Simulation summary

Q: What does LDA give for Cu2ZnSiSSe3 in Cm?
A: The reciprocal of the direction-averaged inverse hole effective mass is 0.244 m_0.

Task: estimate the r2SCAN+D4 result for Cs2S4U in I4/mmm.
Answer: reciprocal of the direction-averaged inverse hole effective mass 0.891 m_0